Simulation summary

1. H/Si(110) (1 H on each first-layer Si), reaction Si-H* + SiMe3(NMe2) → Si-NMe2* + SiHMe3 (SiMe3(NMe2) = (dimethylamino)trimethylsilane), in-plane cell area 1.25 nm²: ωB97M-V//r²SCAN+rVV10 (remark: r2SCAN+rVV10 missed its lab check on barriers) reaction barrier from the adsorbed state 2.37 eV, apparent barrier (transition state vs. separated reactants) 1.84 eV
2. a-SiO2 surface with OH coverage of 4.1 nm⁻², etch step (*O)3SiF + HF(g) + iPrOH(g) → (*O)2SiF2 + *OH + CH3(CH(CH3)(OH))(g) (HF breaking the Si-O back bond, with iPrOH as the proton's relay), attack on the 1.61 Å bond of the Si with pre-reaction bonds to F (1.58 Å) and O (1.60, 1.61, 1.63 Å), in a cell of 1.45 nm²: rev-vdW-DF2//r²SCAN+rVV10 (remark: r2SCAN+rVV10 missed its lab check on barriers; one patch of a glass that a learned potential made; one site of one small amorphous model; the reference surface relaxed to a lower form; the surface is metastable, as it has a lower form) activation energy E_a with respect to the adsorbed reactant state 0.86 eV, E(TS) − E(separated reactants) -0.43 eV, reverse activation energy relative to the adsorbed products 1.55 eV
3. fluorinated anatase TiO2(001), with 4.7 terminal F per nm², etch step HBr(g) → Br (on 1 Ti) + H (on 1 O) (HBr splitting its H-Br bond, starting over Ti and O), 1.28 nm² slab cell: ωB97M-V//r²SCAN+rVV10 (remark: not checked against measurements; a higher saddle may lie on the way; the saddle covers only a later part of the step) energy barrier from the adsorbed state 0.38 eV, energy of the transition state relative to the isolated reactants 0.06 eV, largest cumulative energy rise between any state and a later one on the reaction pathway 0.38 eV
4. β-Si3N4(0001) with mixed OH/NH termination (6.0 and 6.0 groups per nm², respectively), reaction O-H* + HfCp2Me2 → O-Hf(C5H5)Me2* + CpH (HfCp2Me2 = bis(cyclopentadienyl)dimethylhafnium), in-plane cell area 1.50 nm²: rev-vdW-DF2//r²SCAN+rVV10 (remark: r2SCAN+rVV10 missed its lab check on barriers; the slab has a lower form) reaction barrier from the adsorbed state 1.65 eV, apparent barrier (transition state vs. separated reactants) 1.07 eV
5. hydrogen-passivated germanium (110) surface outside the reaction site, reaction CH3* + H* → CH4(g) (recombinative desorption) at two bonded surface atoms (Ge-CH3 and Ge-H), in-plane supercell area 1.36 nm²: RPBE//r²SCAN+rVV10 (remark: r2SCAN+rVV10 missed its lab check on barriers; a higher saddle may lie on the way; the surface rearranged as it relaxed) activation energy 2.33 eV, reverse activation energy from the adsorbed products 1.99 eV
6. Si0.5Ge0.5(100)-(2×1), with one H on each dimer atom, etch step (*Ge)2(*SiH)GeH + HF(g) + H2O(g) → (*Ge)2(*SiH)GeF + H2(g) + H2O(g) (HF replacing H, with H2O as the proton's relay), 1.22 nm² slab cell: ωB97M-V//r²SCAN+rVV10 with a CCSD(T) cluster correction (remark: r2SCAN+rVV10 missed its lab check on barriers; one random arrangement of the alloy) energy barrier from the adsorbed state 1.98 eV, energy of the transition state relative to the isolated reactants 1.31 eV, reverse activation energy from the adsorbed products 2.04 eV, overall energy barrier, desorption included (largest energy rise from any state to any later state) 1.98 eV